{"compound": "In2AlAsSb2", "space_group": "P3m1, No. 156", "method": "DFT-PBEsol", "lattice constant a [angstrom]": 4.410, "lattice parameter c [angstrom]": 10.87}
{"compound": "rock salt TiC", "system": "N at the C position, 1/27 substitution", "method": "DFT-PBE", "lattice constant a [angstrom]": 4.331, "doped-site bond distance d_avg, averaged over the 6 nearest neighbours [angstrom]": 2.163, "relative change in volume per atom [%]": -0.225}
{"compound": "HfTiGe2Si2", "space_group": "F222, No. 22", "system": "Sn at the Si position, with 12.5% tin", "method": "DFT-PBE", "lattice constant a [angstrom]": 5.099, "b-axis lattice constant [angstrom]": 8.726, "lattice parameter c [angstrom]": 8.960, "doped-site bond distance d_avg, averaged over the 10 nearest neighbours [angstrom]": 2.907, "relative change in volume per atom [%]": 2.796}
{"compound": "Ba3SrMo4O16", "space_group": "P1", "system": "F substituting for O (site 16 of 16), 1 in 32", "method": "DFT-r2SCAN", "lattice constant a [angstrom]": 5.511, "b-axis lattice constant [angstrom]": 7.354, "lattice parameter c [angstrom]": 10.86, "average distance from the dopant atom to the nearest neighboring atom [angstrom]": 2.048, "relative change in volume per atom [%]": -0.206}